Simulation summary

gaseous SrI, name: strontium monoiodide / binary-encounter-Bethe (BEB) theory on Hartree-Fock orbitals with an ωB97M-V threshold (remark: not checked against measurements) / Maxwellian EII rate coefficient at kT_e = 2 eV: 4.4e-15 m³/s / Maxwellian EII rate coefficient at kT_e = 3 eV: 1.6e-14 m³/s / Maxwellian EII rate coefficient at kT_e = 5 eV: 5.3e-14 m³/s / Maxwellian EII rate coefficient at kT_e = 10 eV: 1.5e-13 m³/s
Ge-doped anatase TiO₂ (3 Ge replacing Ti per 8 f.u.), one SQS supercell relaxed to zero stress, P2 symmetry, parent anatase axes, a ≤ b, clamped single-domain response at 0 K / DFT (PBEsol) (remark: the same calculation in r2SCAN+rVV10 missed its lab check) / orientationally averaged static dielectric constant: 25.8 / static dielectric constant along a: 28.3 / static κ along the b axis: 28.3 / εc(0): 20.9
near-interface oxygen vacancy in a-SiO₂/a-InGaZnO₄, structural model 2, layer: amorphous SiO₂, distance from interface 1: 5.7 Å, bonded atoms: 2 Si / r2SCAN meta-GGA (remark: one site in one model; one charge is only metastable; the same calculation in HSE06 missed its lab check) / Et − Ev (+2/+1), a-InGaZnO₄: 1.90 eV / Et − Ev (+1/0), a-InGaZnO₄: -0.34 eV
the gas-phase reaction SnCl3(NHiPr) → SnCl3(NH2) + propene / ωB97M(2)//PBE0-D3(BJ) (remark: not checked against measurements) / one-step enthalpy of the transition state relative to the reactants at 298 K: 293.9 kJ mol⁻¹